First-principles data

## F in-diffusion at Al-terminated NiAl(100), most weakly bound atom of a 4.5 atoms/nm² F adlayer (3 per cell), the rest remaining adsorbed, from its most stable subsurface site within 2.15 Å of the surface to its most stable site at a depth of 2.15–4.3 Å
rev-vdW-DF2 + harmonic transition-state theory results
remark: not checked against measurements; metastable, as a structure with another adatom moved lies lower
log₁₀(k/s⁻¹) at 200 °C: 1.1
log₁₀(k/s⁻¹) at 300 °C: 3.1
log₁₀(k/s⁻¹) at 400 °C: 4.5

## OH-terminated α-cristobalite SiO$_2$(101) bearing 4.9 single Si–OH groups per square nanometer, O atom (in C4H10O2Sb; bonded to C and Sb) of the adsorbed product of the step O-H* + Sb(OEt)3 → O-Sb(OEt)2* + EtOH, coverage 0.61 × 10¹⁴ cm⁻²
r2SCAN ΔSCF on r2SCAN+rVV10 geometries results
remark: not checked against measurements; the product may have lower forms; less sure, as electrons probably drifted into a level that the hole pulls down
core-level O 1s binding-energy shift (relative to O bonded to C and Sb in gaseous Sb(OEt)3): -0.14 eV
final-state (screening) part of the O 1s shift (relative to O bonded to C and Sb in gaseous Sb(OEt)3): -0.58 eV

## NH$_2$/NH-terminated β-Si$_3$N$_4$(0001) (6.0 NH$_2$/nm², 6.0 NH/nm²), etch step (*N)2(*NH)ZrF + HCl(g) → (*N)2ZrClF···*NH2 (HCl adding across the Zr-N back bond (to *NH); Zr in place of the reacting Si atom; the site also has a dative bond to *NH), in-plane cell area of 1.50 nm²
r2SCAN+rVV10 results
remark: not checked against measurements
reaction energy ΔE$_r$ (product relative to isolated reactants): -1.61 eV

## amorphous Ga-Zn oxide (Ga:Zn = 5:1), O atom (bonded to 3 Ga; 3.16 Å from the defect) at an O vacancy holding one H (charge -1; as H on metal; the missing O was bonded to 2 Ga and 1 Zn; nearest metals Ga at 1.6 Å, Ga at 1.6 Å, Zn at 2.3 Å, Ga at 2.9 Å and Ga at 3.1 Å)
HSE06 on r2SCAN geometries results
remark: such values missed their lab check; a learned potential made the glass; metals trap two of the electrons
¹⁷O quadrupole coupling constant (C_Q): 5.30 MHz

## H-Ge(110) surface with each top Ge atom singly terminated, etch step (*Ge)(*GeH)2Ge(NH2) + H2O(g) → (*Ge)(*GeH)Ge(NH2)(OH) + *GeH2 (H2O breaking the Ge-Ge chain bond), in-plane cell area of 1.36 nm²
r2SCAN+rVV10 results
remark: its k-points omit Γ, so the gap may be too wide
pre-reaction highest occupied energy level of the slab with respect to vacuum: -5.05 eV
E$_{LUMO}$ (slab, before reaction, vs. vacuum): -2.93 eV

## rutile stannic oxide (space group P4$_2$/mnm), substitutional calcium impurity at the tin site, charge +1, spin 3/2, about Cs symmetry, nucleus: O with 3 Sn at 2.04 to 2.12 Å, 2.8 Å from the atom with the most spin, mean of 2 alike
HSE06 hybrid DFT results
remark: the ground state is unsure
isotropic ¹⁷O hyperfine constant A$_{iso}$: -1.60 MHz
¹⁷O dipolar hyperfine coupling T (A∥ = a$_{iso}$ + 2T): 1.63 MHz
electric quadrupole interaction constant eQV_zz/h of O-17: 6.34 MHz
asymmetry parameter of the electric-field-gradient (EFG) tensor: 0.36
site spin magnetisation (Voronoi-cell integration): 0.049 electrons
s-orbital spin population in the atom's PAW sphere: 0.001 electrons

## transition state in the aqueous cleavage of the Si-O bond of Si(CH3)2-O in the ring Si(CH3)2O(SiH2O)3 (a cluster model of a low-k organosilicate) by water (helped by H3PO4), 3 further explicit waters, etchant at 1 mol/L, direct path with no adduct; at this point: Si-O forms, Si-O breaks and 2 H transfers
B3LYP-D4/C-PCM results
Si(central)–O(leaving) bond length: 1.944 Å
imaginary-mode frequency ν$_i$ (magnitude): 391 cm^-1
forming Si–O bond distance: 1.955 Å
angle θ between the incipient bond and the bond to the leaving group (LG): 174 °

## wurtzite gallium(III) nitride, complex of a substitutional aluminum impurity at the gallium site and a substitutional boron impurity at the gallium site, charge +1, spin 1/2, about Cs symmetry, nucleus: Ga with 4 N at 1.93 to 1.95 Å, 1.94 Å from the atom with the most spin, mean of 2 alike
PBEsol on HSE06 geometries results
⁶⁹Ga quadrupolar coupling constant C$_Q$: 11.0 MHz
site spin magnetisation (Voronoi-cell integration): -0.002 electrons

## amorphous In$_2$O$_3$, O atom (bonded to 4 In; 2.66 Å from the defect) at an O vacancy (charge 0; the missing O was bonded to 4 In; nearest metals In at 1.8 Å, In at 1.9 Å, In at 2.2 Å, In at 2.9 Å and In at 3.5 Å)
r2SCAN meta-GGA results
remark: not checked against measurements; a learned potential made the glass; it may ionize in a larger cell; with the core hole its sign may differ
O 1s binding energy shift in the initial-state approximation, relative to the O mean in the pristine film: 0.41 eV
initial-state oxygen 1s core-electron binding energy minus that of the same atom without the defect: 0.14 eV

## AlIr (space group Pm$\bar{3}$m), vacancy-mediated migration of iron, occupying the Al lattice site, associated with a missing Al atom
r2SCAN meta-GGA results
net atomic charge of Fe from Bader analysis, lowest-energy state: 0.85 e
magnetic moment of the iron atom in the minimum-energy configuration: 3.29 μ_B
relaxation volume in the lowest-energy state: -6.9 Å^3
shortest Fe-Ir distance in the lowest-energy state: 2.59 Å
shortest Fe-Al distance in the lowest-energy state: 2.97 Å

## a-InGaZnO$_4$, reaction Zn-O + H2 → Zn-H + H-O of one molecule with one Zn-O bond, one representative site: d(Zn–O) = 2.05 Å, attacked Zn neighbors 5 O, leaving O neighbors 2 In + 2 Zn, ∠Zn–O–X = 94°, 101°, 118° from this bond
r2SCAN+rVV10 results
remark: this method missed its lab check on reaction energies; a learned potential made the glass; other bonds change too; the search is unsure in glasses with a metal; reducing the cations instead may be far more favourable
G(products) − G(reactants) at 25 °C with each gas at 1 bar: 1.75 eV
G(products) − G(reactants) at 400 °C with each gas at 1 bar: 2.27 eV
G(products) − G(reactants) at 900 °C with each gas at 1 bar: 2.96 eV

## titanium trialuminide (space group I4/mmm), tI8 D0₂₂, shear loading on (001) toward [110], all other stresses relaxed
RPBE results
remark: not checked against measurements; in r2SCAN an instability sets in before the peak
engineering shear strain γ at the ideal shear strength: 22.7 %

## NH$_3$* → NH$_2$* + H* on Ir(111) precovered with 2.9 PF$_3$/nm², A = 1.03 nm²
rev-vdW-DF2 results
remark: this method missed its lab check on clean surfaces' barriers
forward activation barrier from the adsorbed reactant: 1.36 eV
E$_a$,rev (from separately adsorbed products): 0.95 eV
difference in gas-referenced transition-state energy between the covered and clean surfaces (covered − clean): 0.01 eV

## ordered Mg$_{0.125}$Zn$_{0.875}$Se (space group F$\bar{4}$3m), interstitial sodium atom, ordered alloy
DD-RSH-CAM results
nearest-neighbor Na-Zn distance (charge state +1): 2.70 Å

## SiFCH$_3$/Mo$_5$Si$_3$(110) (Si-terminated)
optB88-vdW//rev-vdW-DF2 results
remark: the same calculation in rev-vdW-DF2 missed its lab check
E$_{form}$ using CH$_4$, SiH$_4$, HF and H$_2$ gases as references: -1.94 eV

## bare InAs film surface, (110) orientation, reaction TiCl4 → TiCl3* + Cl* (dissociative adsorption), surface supercell of 1.57 nm²
r2SCAN+rVV10 results
transition-state Bader charge of the reacting In atom: 1.00 e
transition-state Bader charge of the reacting As atom: -0.92 e
transition-state Bader charge of the reacting Ti atom: 1.89 e
transition-state Bader charge of the reacting Cl atom: -0.65 e

## amorphous In-Ga-Zn oxide (In:Ga:Zn = 4:1:1), In atom (bonded to 6 O; 3.22 Å from the defect) at interstitial H (charge +1; as a hydroxyl; nearest metals In at 2.4 Å, In at 2.6 Å, In at 2.7 Å, Ga at 2.8 Å and Ga at 2.8 Å)
HSE06 on r2SCAN geometries results
remark: such values missed their lab check, which had only other elements; a learned potential made the glass; includes a lasting rearrangement of the glass
¹¹⁵In quadrupole coupling C_Q (eQV_zz/h): -251 MHz

## CuAl2 (space group I4/mcm), randomly placed Pd atoms on Cu sites, 11.9 per 100 lattice sites, or 36% of the Cu sites
r2SCAN on PBEsol geometries results
approximate relative contribution of copper to the PDOS at E$_F$: 32 %
approximate relative contribution of aluminum to the PDOS at E$_F$: 42 %
approximate relative contribution of palladium to the PDOS at E$_F$: 26 %

## wurtzite ZnO (space group P63mc), Cu on Zn's site next to interstitial H, net spin 1 μB at charge +1 and 0 μB at charge 0
HISS results
remark: such values missed their lab check
lattice relaxation energy in charge state +1, starting from the relaxed structure of charge state 0: 1.00 eV
Huang–Rhys S of the final charge state +1 after a vertical transition at the geometry of charge state 0: 28
effective phonon frequency ħΩ for charge state +1 in the +1/0 configuration coordinate diagram: 32 meV
lattice relaxation energy in charge state 0, starting from the relaxed structure of charge state +1: 0.97 eV
Huang–Rhys S of the final charge state 0 after a vertical transition at the geometry of charge state +1: 28
effective phonon frequency ħΩ for charge state 0 in the +1/0 configuration coordinate diagram: 30 meV

## acid attack by aqueous H$_3$O⁺ on the silicon nitride model cluster Si(NH$_2$)$_3$-NH$_2$ with hydrolysis of its Si–N bond, no additional explicit waters, 1 M etchant, associative alternative to the lowest path found
DLPNO-CCSD(T)/CBS//B3LYP-D4 plus ωB97M-V/SMD solvation results
remark: this method missed its lab check; with so few waters the barrier may be far off; ωB97M-V's Si-N barriers are far below those from measured etch rates
Gibbs free energy of activation ΔG‡ at 25 °C for the greatest climb from the reactants or any previously reached minimum: 67.0 kJ/mol

## reaction 2 Ni(acac)2(g) + 7/2 [AlCl3]2(g) + 13/2 H2(g) → Ni2Al3(s) + 4 Al(acac)Cl2(g) + 13 HCl(g), acac: acetylacetonate
r2SCAN+rVV10//rev-vdW-DF2 results
remark: this method missed its lab check, putting depositions too far uphill
electronic energy of reaction: 5.18 eV
free energy change of the reaction at 200 °C, 1 bar of each gas: 1.51 eV
free energy change of the reaction at 300 °C, 1 bar of each gas: 0.76 eV
free energy change of the reaction at 400 °C, 1 bar of each gas: 0.02 eV

## H-decorated O vacancy near the interface of amorphous La$_2$O$_3$ on amorphous SiO$_2$, 1.8 angstroms inside the La$_2$O$_3$ (amorphous) from interface 1
HSE06 hybrid DFT results
remark: one site in one model; a metastable level; the glass itself may hold the carrier; the passivant doesn't stay bonded at the defect; a nearby site is lower; a lower state of another sort isn't counted; includes a wider rearrangement of the stack; an unsure charge correction; this method missed its lab check
thermodynamic transition level ε(+3/+2) relative to the valence band maximum of amorphous La$_2$O$_3$: 4.48 eV

## hydroxylated m-HfO$_2$($\bar{1}$11) with 2.3 terminal and 2.3 bridging OH groups per nm², band of the Mo-Cl stretch of Cl bonded to Mo (mixed with the Hf-O stretch of O bonded to Hf and Mo; Hf-O stretch of OH bonded to two Hf; 2 modes per cell) at the reacting site after the step O-H* + MoO2Cl2 → O-MoO2Cl* + HCl, simulation cell of 1.3 nm²
r2SCAN+rVV10 results
remark: the product may have lower forms
average bond length for the stretching mode: 2.270 Å
bond-projected interatomic force constant in Cartesian coordinates: 13.7 eV/Å²

## nickel monosilicide (space group Pnma), N-O pair (both atoms off-center substitutionals on Ni sites), MnP structure, 96-atom host supercell
RPBE on rescaled r2SCAN geometries results
remark: not checked against measurements; may include binding to the vacancies beside the guests; the two sharing one site, which wasn't tried, may be lower; the interaction reaches far, so further shells and periodic images may matter; only an order of magnitude, with no vibrational entropy
log10 of the equilibrium association constant K = [XY]/([X][Y]) in dilute solution at 100 °C (pair and free-solute concentrations per host atom): 21.8
log10 of the equilibrium association constant K = [XY]/([X][Y]) in dilute solution at 400 °C (pair and free-solute concentrations per host atom): 12.2